When the point defect W(Si) in fluorite-type CoSi2 (1 out of 16) is calculated with rev-vdW-DF2, the electronic density of states near the Fermi level (within about 0.4 eV) is 0.358 states/eV per atom.

When orthorhombic TiVMo2Pd2 intermetallic in Imma, No. 74 is calculated with vdW-DF2, the theoretical bandgap is 0.00 eV.

We ran DFT-PBEsol on orthorhombic Nb2TiVS2O6 in Amm2, No. 38 and found that its net spin moment is 0.15 μB per atom.

We ran r2SCAN+SOC on the (10-10) surface of hexagonal Mg2RuGa intermetallic in P6_3/mmc, No. 194 (14.9 Å thin film) and found that its electronic density of states near the Fermi level (within about 0.2 eV) is 0.555 states/eV per atom.

We ran DFT (LDA) on the point defect Cu(Ni) in monoclinic magnesium nickel silicide (MgNiSi3) in C2/m, No. 12 (1 out of 10) and found that its electronic density of states near the Fermi level (within about 0.4 eV) is 0.251 states/eV per atom.

When trigonal sodium lithium cobalt hydride (Na2LiCoH6) in P-3m1, No. 164 is calculated with DFT-r2SCAN, the formation energy from the elements is -0.35 eV/atom.

When a neutral Pt-on-Ru antisite in RuCo2PtAl4 in Cmmm (32-atom cell, from the pure elements) is calculated with DFT-HSE06 (remark: doubtful: it includes the strain energy of another functional's geometry), the E_f is -2.37 eV.

When the point defect Mn(In) in wurtzite InN in P6_3mc, No. 186 (1 out of 18) is calculated with DFT (LDA) (remark: doubtful: it includes the strain energy of another functional's geometry), the substitutional energy is 0.57 eV.

We ran r2SCAN+D3(BJ) on tetragonal YBiO2I2 in P4mm, No. 99 and found that its average electron effective mass is 0.27 m0.

We ran DFT-PBEsol on the tetragonal Sr2CoOsO6 (100) surface (5.5 Å thin film) (remark: doubtful) and found that its work function φ is 4.02 eV.

When the (100) surface of tetragonal NiAu2In intermetallic in I4/mmm, No. 139 (6.1 Å thin film) is calculated with DFT-r2SCAN, the avg. NN distance rNN is 2.739 Å, the film thickness (nucleus to nucleus) is 4.664 Å and the shortest interatomic distance is 2.614 Å.

Experimentally, LiNbO3 (R3c) has an optical gap of 3.78 eV (single crystal, indirect, non-reduced crystal, optical absorption). When ferroelectric LiNbO3 in R3c is calculated with sX-LDA, the theoretical width of the largest electronic gap close to EF is 4.896 eV and the theoretical E_gap (HOMO-LUMO) is 4.896 eV.